Computed values

formula, space group, case, method, result, experiment
Ga4Al2P5As, Pmm2, "Cd substituting for Ga (site 1 of 4), 25% Cd", PBEsol, computed widest DOS gap near the Fermi level E_F 0.988 eV; computed HOMO-LUMO gap 0.000 eV, -
ZrSn3S8, C2/m, -, HSE06, computed widest DOS gap near the Fermi level E_F 1.086 eV; computed HOMO-LUMO gap 1.086 eV, -
BiSbTe3, -, "neutral Sb antisite on the Bi site in a sheet, supercell of 35 atoms", PBEsol+D3(BJ), computed widest DOS gap near the Fermi level E_F 0.696 eV; computed HOMO-LUMO gap 0.696 eV, -
Hf2TiSnO8, Immm, -, HSE06, computed widest DOS gap near the Fermi level E_F 3.607 eV; computed HOMO-LUMO gap 3.607 eV, -
Hf2GeSiO8, I-4, "Nb substitutional on Hf (site 1 of 2), sublattice concentration 1/4", HSE06@PBE, computed widest DOS gap near the Fermi level E_F 3.377 eV; computed HOMO-LUMO gap 2.564 eV; largest on-site spin moment 0.739 μB, -
GaB2As3, P3m1, "Si substitutional on B (site 1 of 2), sublattice concentration 1/8", PBE0, computed widest DOS gap near the Fermi level E_F 0.586 eV; computed HOMO-LUMO gap 0.000 eV, -
InGaAl4P4As2, C2, -, r²SCAN+D3(BJ)-ATM, computed widest DOS gap near the Fermi level E_F 1.744 eV; computed HOMO-LUMO gap 1.744 eV, -
Mg2ZnO3, P2/m, "neutral Zn-on-Mg antisite (site 3 of 3), 48-atom cell", BLYP, computed widest DOS gap near the Fermi level E_F 2.217 eV; computed HOMO-LUMO gap 2.217 eV, -
La3FeO6, R3, "N substituting for O (next to 1 Fe), 16.7% N", HSE06, computed widest DOS gap near the Fermi level E_F 2.388 eV; computed HOMO-LUMO gap 2.388 eV; net spin magnetisation per cell 4 μB; largest on-site spin moment 3.421 μB, -
GeSi5, P-1, "P substitutional on Ge, sublattice concentration 1/4", RPBE, computed widest DOS gap near the Fermi level E_F 0.510 eV; computed HOMO-LUMO gap 0.000 eV, -
Al5PAs4, Cm, -, HSE06@PBE, computed widest DOS gap near the Fermi level E_F 2.086 eV; computed HOMO-LUMO gap 2.086 eV, -
2H-WSe2, P63/mmc, -, r²SCAN, computed widest DOS gap near the Fermi level E_F 0.990 eV; computed HOMO-LUMO gap 0.990 eV, band gap 1.2 eV (n-type)